Calculated properties

r²SCAN on HSE06 geometries predicts that a C-on-Al substitution in wurtzite aluminium nitride (net charge +2, electron spin 1/2, roughly Cs local symmetry) has a summed spin population Σρ(Al) of 0.01 electrons, a summed spin population Σρ(C) of 0.00 electrons and a summed spin population Σρ(N) of 0.99 electrons.
HSE predicts that a complex of a missing O atom and a N-on-O substitution in α-aluminium oxide (charge state +2, total spin 1/2, approximate point group C1) has a summed spin population Σρ(Al) of 0.02 electrons, a summed spin population Σρ(N) of 0.82 electrons and a summed spin population Σρ(O) of 0.16 electrons.